Calculated properties

the asymmetric 40.5° grain boundary (5 -14 3)/(-5 -13 6) (Σ23) in fluorite CoSi2; RPBE (remark: not checked against measurements; a lower structure may exist; may depend on the cell's size); specific grain boundary energy 1.16 J/m²
amorphous SiO₂ surface with an OH density of 4.1 nm⁻², pentakis(dimethylamido)tantalum adsorbed on a full inhibitor layer of acetic acid (bound by AcOH + OH* → C2H3O2* + H2O; 3.4 per nm²), supercell area 1.45 nm², p_gas = 10 Pa; transition-state theory on r2SCAN+rVV10 (remark: not checked against measurements; one patch of a glass that a learned potential made; the slab has a lower form; with estimated vibrations); log10 θ_mol,eq (fractional, non-reactive) at 250 °C -11.9
pristine W(110), reaction [C4H7O]* + HfI4 → I* + [C4H7O]HfI3* at a full inhibitor layer of butanal (bound by butanal → C4H7O* + ½ H2; 4.0 per nm²), surface cell area 1.48 nm²; optB88-vdW//r2SCAN+rVV10 (remark: not checked against measurements; a product has no bond to the surface, and might desorb); final-state energy with products adsorbed, relative to reactants at infinite separation -0.97 eV
one Co atom adsorbed on bare NiSi(010) (Pnma, b < a and b < c); transition-state theory on RPBE with r2SCAN+rVV10's prefactor (remark: the same calculation in r2SCAN+rVV10 missed its lab check on barriers; functionals disagree on its spin; the thin slab distorts; the surface is metastable, as it has a lower form; the prefactor is assumed, and may be tenfold off); per-path rate constant for hopping in the direction with the second-lowest barrier at 25 °C 1.5e-24 s⁻¹; per-path rate constant for hopping in the direction with the second-lowest barrier at 100 °C 3.7e-17 s⁻¹; per-path rate constant for hopping in the direction with the second-lowest barrier at 250 °C 9.6e-09 s⁻¹; per-path rate constant for hopping in the direction with the second-lowest barrier at 400 °C 0.00045 s⁻¹